Simulation summary

Calculations on the point defect Bi_Ag (q = 0) in PtAgBi6 (space group #148) (32-atom simulation cell) with HLE17 yield an electronic DOS in a window of about ±0.4 eV centered on the Fermi energy of 0.543 states/eV per atom.
Calculations on Ga2PSb (space group #12) with SG4 yield an electronic DOS in a window of about ±0.4 eV centered on the Fermi energy of 0.403 states/eV per atom.
Calculations on In substituting for Pd in Zr2Pd2Cu2GaAl (space group P-4m2) (12.5% In) with TM yield an electronic DOS in a window of about ±0.4 eV centered on the Fermi energy of 0.318 states/eV per atom.
With r2SCAN meta-GGA, we obtain for a neutral Pt vacancy in PtAlO4 (space group I41md) (24-atom cell) an electronic DOS in a window of about ±0.4 eV centered on the Fermi energy of 0.627 states/eV per atom.